Computed values

crystal  symmetry  case  functional  remark  result
zinc-blende Si0.5Ge0.5  F-43m, No. 216  hydrogen–vacancy complex (H_{i}–V_{Si}), an ordered alloy, charge +1, C3v symmetry, local vibrational mode: the highest of 2, mainly a stretch of Ge-H  HSE06 at r2SCAN's lattice  the cell may be too small  harmonic wavenumber (64-site cell, one k-point) 2039 cm-1
gaseous CF2I  -  name: difluoroiodomethyl radical  binary-encounter-Bethe (BEB) theory on Hartree-Fock orbitals with an ωB97M-V threshold  not checked against measurements  total electron-impact ionization cross section at 10 eV 0.0830 Å²; total electron-impact ionization cross section at 12 eV 0.515 Å²; total electron-impact ionization cross section at 15 eV 1.56 Å²; total electron-impact ionization cross section at 20 eV 3.05 Å²; total electron-impact ionization cross section at 30 eV 5.36 Å²; total electron-impact ionization cross section at 50 eV 7.37 Å²
gas-phase reaction AlH2(NH2) → AlH2 + NH2  -  -  a collision-limit estimate on ωB97M(2)//PBE0-D3(BJ)  not checked against measurements  log10 of an upper bound on the high-pressure rate constant in s⁻¹ (200 °C) -32.9; log10 of an upper bound on the high-pressure rate constant in s⁻¹ (300 °C) -24.0; log10 of an upper bound on the high-pressure rate constant in s⁻¹ (400 °C) -17.8
4 Ti atoms clustered on an α-cristobalite SiO2(101) surface having 4.9 single surface hydroxyls (one OH per Si) per nm²  -  -  r2SCAN+rVV10  this method missed its lab check; reactions weren't searched for, so a lower one may exist  energy of a form that breaks surface bonds, relative to the lowest intact form -5.12 eV
amorphous TiO2 surface bearing 4.1 OH groups per nm²  -  reaction O-H* + Ru(acac)3 → O-Ru(acac)2* + Hacac (Ru(acac)3 = tris(acetylacetonato)ruthenium), 1.46 nm² of surface per supercell  HSE06-D3(BJ)//r2SCAN+rVV10  r2SCAN+rVV10 missed its lab check on barriers; a lower, reacted state exists; one patch of a glass that a learned potential made; the saddle covers only part of the step  activation barrier (from the adsorbed state) 1.31 eV
O_i defect in amorphous In-Ga-Zn oxide, cation ratio In:Ga:Zn = 1:1:2  -  at a site where it rests at charge 0 as a peroxide ion, with O bonded to Zn at 1.98 Å, In at 2.30 Å, In at 2.33 Å, and O bonded to Zn at 2.05 Å, Zn at 2.30 Å, Fermi level at the conduction band minimum, against ½O2  HSE06  a learned potential made the glass; not checked against measurements, and a related check on crystals missed; a single hole may be bound too weakly; one site in one model  formation energy (charge -1) -0.12 eV
HI on Al/Ni-terminated NiAl(110) with 4.3 preadsorbed I atoms/nm²  -  slab area 0.94 × 10⁻¹⁴ cm² per cell  optB88-vdW//rev-vdW-DF2  the same calculation in rev-vdW-DF2 missed its lab check on clean surfaces  adsorption energy (negative if bound) -0.29 eV
atomic N on Rh(211)  -  -  rev-vdW-DF2  -  net Bader charge on the adsorbate -0.70 e; work function change on adsorption (one adsorbate per 1.07 nm²) 0.11 eV; highest harmonic wavenumber of the adsorbate 511 cm-1
a-InGaO (In:Ga = 3:1)  -  O atom (bonded to 1 In and 2 Ga; 3.05 Å from the defect) at an O vacancy (charge 0; the missing O was bonded to 2 In and 1 Ga; nearest metals Ga at 1.6 Å, In at 2.2 Å, In at 2.6 Å, Ga at 3.0 Å and In at 3.6 Å)  HSE06 on r2SCAN geometries  such values missed their lab check; a learned potential made the glass  quadrupole coupling C_Q of ¹⁷O 5.31 MHz
GaN(10-10) slab with each top Ga terminated by a single NH2 and each top N by a single H  -  surface N atom (bonded to H and Ga, and to Hf of the adsorbate; accepting an H bond from N, donating an H bond to N; level with the adsorbate-free surface's top heavy atom) beside the adsorbed product of the step N-H* + HfCl4 → N-HfCl3* + HCl, surface coverage 1.01 nm⁻²  r2SCAN+rVV10  the product may have lower forms  bond length N-H 1.03 Å; bond length N-Ga 1.89 Å; bond length N-Hf (to the adsorbate) 1.94 Å; hydrogen-bond length from H to its acceptor (accepted from N) 2.30 Å; hydrogen-bond length from H to its acceptor (donated to N) 2.06 Å
a-InGaZnO4 (low density, 4.75 g/cc)  -  In atom (neighbours O at 2.08, 2.15, 2.17, 2.35 and 2.46 Å; nearest metal Ga at 2.96 Å; 2.09 Å from the defect) with the most spin in its sphere at an O vacancy (charge +1; the missing O was bonded to 2 In, 1 Ga and 1 Zn; nearest metals Ga at 2.1 Å, In at 2.1 Å, Zn at 2.6 Å, In at 2.6 Å and Zn at 3.5 Å)  LAK on r2SCAN geometries  a learned potential made the glass; this form is never the stable one in HSE06  net s spin on the atom (in its PAW sphere) 0.066 electrons; net p spin on the atom (in its PAW sphere) 0.036 electrons; net d spin on the atom (in its PAW sphere) 0.007 electrons
the gas-phase dissociation PdO(OH) → PdO + OH  -  -  ωB97M-V//ωB97X-D3(BJ)  not checked against measurements  bond dissociation energy at 0 K 2.53 eV
decomposition of adsorbed cyclo[CH(O)CH2CH2CHCHCH2CH2CH] to adsorbed 1,5-cyclooctadiene and adsorbed O on Cu(111)  -  cod: 1,5-cyclooctadiene  harmonic transition-state theory on optB88-vdW//rev-vdW-DF2  the same calculation in rev-vdW-DF2 missed its lab check on barriers  log10 of the forward rate constant in s⁻¹ (200 °C) 6.3; log10 of the forward rate constant in s⁻¹ (300 °C) 7.5; log10 of the forward rate constant in s⁻¹ (400 °C) 8.4; log10 of the backward rate constant in s⁻¹ (300 °C, per site at unit coverages) 4.9
elementary step N2H4* + F* ⟶ NH2NH* + HF* on F-precovered Mo(110) at 10.7 F per nm²  -  slab area 1.12 × 10⁻¹⁴ cm² per cell  r2SCAN+rVV10//rev-vdW-DF2  the same calculation in rev-vdW-DF2 missed its lab check on clean surfaces' barriers; an adsorbed state may be short-lived; the layer has a lower arrangement that the search missed; the layer rearranges into a higher form than its reference, and a lower one may exist  reverse activation barrier from the separately adsorbed products 0.77 eV
B4C  Cm, No. 8  sodium interstitial, chemical potentials referenced to the elemental phases  rev-vdW-DF2 with HSE06 band edges  a lower state may be missing; not checked against measurements  formation energy with Fermi level in mid gap 4.74 eV; most stable charge with Fermi level in mid gap 1 e
heavily doped SiGe (F-43m) with 1.56% substitution of Si by N ([N] = 3.7×10²⁰ cm⁻³)  -  ordered alloy phase, periodic dopants in the neutral charge state, undoped r2SCAN lattice vectors, spin-orbit effects omitted  LAK on r2SCAN geometries  not checked against measurements  computed mean energy of the impurity band in the gap (above the valence band edge) 0.62 eV; computed bottom of the impurity band in the gap (above the valence band edge) 0.15 eV; computed top of the impurity band in the gap (above the valence band edge) 0.77 eV; filling of the impurity band in the gap 50 %; share on N of the impurity band in the gap 13 %; share on N's neighbors of the impurity band in the gap 38 %
Si2N2O  Cmc21  Fe on Si's site, charge -2, spin 2, about C1 symmetry, nucleus: Si with 1 O at 1.65 Å and 3 N at 1.65 to 1.75 Å, 3.06 Å from the atom with the most spin  HSE06  -  net spin on the atom (in its Voronoi cell) 0.009 electrons; net s spin on the atom (in its PAW sphere) 0.001 electrons; net p spin on the atom (in its PAW sphere) 0.003 electrons; net d spin on the atom (in its PAW sphere) 0.003 electrons
Cu monomer on W(110) with a quarter of the first-layer atoms replaced by Pd  -  -  r2SCAN+rVV10  not checked against measurements; the added element's arrangement is assumed  hopping diffusion barrier in the easiest direction 0.456 eV; barrier for exchange with a surface atom 0.611 eV
N in place of O with additional F near the interface of amorphous SiO2 atop amorphous InGaZnO4 in model 2  -  at a depth of 3.5 Å in amorphous InGaZnO4 from interface 1  HSE06  one site in one model  net spin moment (charge state +3) 1 μB; largest Hirshfeld spin of one atom, on N (charge state +3) 0.51 μB
the reaction SiH2Cl2* → SiHCl2* + H* on Si-terminated C54-TiSi2(111) precovered with 8.8 Si per nm²  -  1.36 nm² cell  harmonic transition-state theory on RPBE//rev-vdW-DF2  the reactant is unbound in this method, so this means little  log10 of the forward rate constant in s⁻¹ (200 °C) 1.4; log10 of the forward rate constant in s⁻¹ (300 °C) 3.2; log10 of the forward rate constant in s⁻¹ (400 °C) 4.5
oxygen-vacancy–hydrogen complex near the interface of an amorphous HfO2 film on amorphous InGa3Zn2O8  -  at a depth of 0.7 Å in amorphous InGa3Zn2O8 from interface 1  HISS  one site in one model; includes a wider rearrangement of the stack; the passivant doesn't stay bonded at the defect; not checked against measurements  binding energy (positive if bound) relative to a free H atom (charge +1 before and after) 3.51 eV
TiAlN2  I41/amd, No. 141  vacancy-mediated migration of copper, atomically ordered alloy, impurity substituting for nitrogen and paired with a vacant nitrogen site  PBEsol on r2SCAN geometries  the same calculation in r2SCAN missed its lab check; diffusion in real samples may be far faster  activation energy of diffusion with equilibrium vacancies (against N2) 6.44 eV
diamond cubic Si  -  arsenic–arsenic complex (As_{Si}–As_{Si}), ground-state structure at each charge state q  DD-r2SCAN  -  lowest principal value of the elastic dipole (positive if it expands the crystal) (charge 0) 0.4 eV; middle principal value of the elastic dipole (positive if it expands the crystal) (charge 0) 0.4 eV; highest principal value of the elastic dipole (positive if it expands the crystal) (charge 0) 9.7 eV
bare Si(100), with buckled dimers (p(2×2)) versus methylated amorphous SiO2 (a model of SiOCH), with 2.8 Si-CH3 and 1.4 OH per nm²  -  initial uptake of PH3 with no inhibitor, precursor at 10 Pa  transition-state theory on HSE06-D3(BJ)//r2SCAN+rVV10 (no better than guessing on published processes)  r2SCAN+rVV10 missed its lab check on sticking probabilities; first steps on ideal surfaces, not a film's selectivity; one patch of a glass that a learned potential made; the limits are for a further step that takes 1 s or no time; the slab may have a lower form; this approach missed its lab check on selectivity; uptake on bare Si may be too low  lower limit of log10 of the uptake rate on bare Si over that on SiOCH (400 °C) 20.7; lower limit of log10 of the uptake rate on bare Si over that on SiOCH (500 °C) 16.8; lower limit of log10 of the uptake rate on bare Si over that on SiOCH (600 °C) 13.4; upper limit of log10 of the uptake rate on bare Si over that on SiOCH (400 °C) 22.6; upper limit of log10 of the uptake rate on bare Si over that on SiOCH (500 °C) 20.2; upper limit of log10 of the uptake rate on bare Si over that on SiOCH (600 °C) 18.2